First-principles data

1. Sc₃MgC [P6₃/mmc, no. 194]: r2SCAN saturation magnetization 0.12 T, electron spin polarisation at ε_F -60 %
2. KAcTe₂ [R3̄m, no. 166]: r²SCAN+rVV10 3p orbital population per K atom (occupied states) 6.0, occupied K 3p band centre relative to the VBM -13.23 eV, 6d orbital population per Ac atom (occupied states) 1.8, 5f orbital population per Ac atom (occupied states) 0.4, occupied Ac 5f band centre relative to the VBM -1.68 eV, 5s orbital population per Te atom (occupied states) 1.7